{"compound": "Ta5W", "space_group": "Cmmm", "method": "LDA", "DOS near E_F (about ±0.4 eV) [states/eV per atom]": 1.125}
{"compound": "ordered In0.5Ga0.5S0.5Se0.5", "space_group": "Cm", "system": "(001) in-plane biaxial strain of -2.25%, no out-of-plane cell relaxation", "method": "r2SCAN+D3(BJ)", "average distance from each atom to its closest neighbor [Å]": 2.428, "shortest center-to-vertex distance in the Ga coordination polyhedron [Å]": 2.346, "first-shell Ga bond distance (max.) [Å]": 2.571}
{"compound": "VPt", "space_group": "P2_1/m", "method": "CHGNet 0.3.0 (machine-learned potential)", "lowest optical-branch frequency at the BZ center (negative for an imaginary mode) [cm⁻¹]": 41.25}
{"compound": "La3Tl3Se2STe3", "space_group": "Cm", "method": "r2SCAN", "average volume per atom [Å^3/atom]": 35}